Calculated properties

near-interface Ge vacancy, SiO<sub>2</sub> on relaxed (001) Si<sub>0.25</sub>Ge<sub>0.75</sub>, z = 9.0 Å into Si<sub>0.25</sub>Ge<sub>0.75</sub>, with z = 0 at interface 2, site surrounded by 3 Ge and 1 Si nearest neighbours | TASK (remark: one site in one model; one charge is only metastable; a nearby site is lower; a lower state of another sort isn't counted; not converged with the cell's size; the same calculation in HSE06 missed its lab check) | transition level above valence band of Si0.25Ge0.75 (+1/0): -0.26 eV